DFT results

Crystal, Case, Method, Remark, Maximum guest harmonic frequency in the frozen-host approximation [cm^-1], 2nd highest harmonic vibrational wavenumber of the guest in the rigid glass [cm^-1], 3rd highest harmonic vibrational wavenumber of the guest in the rigid glass [cm^-1], 4th highest harmonic eigenfrequency of the guest with the glass immobilised [cm^-1], 5th highest harmonic eigenfrequency of the guest with the glass immobilised [cm^-1]
amorphous As2Se3, "one CO molecule, at one cell's bottleneck, centred 2.24 Å from the nearest atom of the undisturbed glass, closest contact C to As 2.77 Å, at the transition state", r²SCAN+rVV10, "a learned potential made the glass; one of the path's saddles is unconfirmed, so the barrier may be too low; a lower path may be missing", 2090, 230, 150, 120, 100